compound; symmetry; system; functional; result
SnCdPbTe3; No. 156; +3.6% (0001) biaxial strain, out-of-plane dimension fixed; HSEsol; calculated smallest direct gap 1.082 eV
Pd8Mn; No. 139; alternating spin-up and spin-down (001) planes; PBEsol; "density of states within about 0.4 eV of the Fermi level 1.281 states/eV per atom; largest spin moment on one atom 3.882 μB"
Ag3Pd3Sn2; R3m; +2.25% shear strain between [0001] and [1-100]; PBEsol; calculated band gap 0.00 eV
Pd2Co2Ir; No. 85; -; PBEsol+DMFT; "largest lasting moment of a d shell in the paramagnet 0.970 μB; largest instantaneous moment of a d shell 1.715 μB; mass enhancement of the quasiparticles 2.158"